Crystal & Method & Electron occupation of the 5d subshell per gadolinium atom & Gd 5d-band center vs. VBM (occupied states) [eV] & Electron occupation of the 4f subshell per gadolinium atom & Gd 4f-band center vs. VBM (occupied states) [eV] & Electron occupation of the 4s subshell per gallium atom & Ga 4s-band center vs. VBM (occupied states) [eV] \\
\hline
huntite-type GdGa3(BO3)4 & r2SCAN & 1.1 & -3.13 & 7.1 & -2.79 & 0.5 & -6.65 \\